amorphous InGaZnO4 of low density (4.75 g/cm³), O atom (bonded to 1 In and 2 Zn; 3.53 Å from the defect) at an O vacancy (charge +2; the missing O was bonded to 1 In, 1 Ga and 1 Zn; nearest metals In at 2.3 Å, Zn at 2.4 Å, Ga at 2.7 Å, Zn at 2.9 Å and Zn at 3.5 Å) / r²SCAN (remark: not checked against measurements; a learned potential made the glass; includes a lasting rearrangement of the glass; without the cell's charged background, about 0.2 eV higher per unit of positive charge; with the core hole its sign may differ) / initial-state O 1s binding energy relative to the average for oxygen in the defect-free film 0.39 eV / O 1s binding energy shift in the initial-state approximation, relative to the same atom without the defect 0.46 eV
a-SiO2 (4.1 OH/nm²), Si atom (in C3H8ClOSi; bonded to O, C and Cl, and to O of the surface) of the adsorbed product of the step O-Si(nPr)Cl2* + H2O → O-Si(nPr)Cl(OH)* + HCl (earlier: Si(nPr)Cl3 binds at O-H and loses Cl as HCl), adsorbate coverage of 0.69 per nm² / r2SCAN ΔSCF on r2SCAN+rVV10 geometries (remark: its lab check passed, but had no case like this; one small patch, and a learned potential made the glass; the surface is metastable, as it has a lower form; the product may have lower forms) / binding energy Eb of the silicon 2p3/2 level with respect to the vacuum level of the surface without adsorbates (calibrated to one measured line) 108.08 eV / XPS chemical shift of Si 2p3/2 from the substrate component -0.78 eV / Si 2p3/2 initial-state shift vs. the substrate line -0.70 eV / relaxation contribution to the Si 2p3/2 chemical shift with respect to the substrate peak -0.08 eV